Simulation summary

rhombohedral ordered In$_{0.2}$Ga$_{0.6}$Al$_{0.2}$N [R3m, rhombohedral] by r2SCAN → electron band mass 0.17 m0
Ti2N2O [I4/mmm] by PBEsol (remark: doubtful) → electron band mass 0.23 m0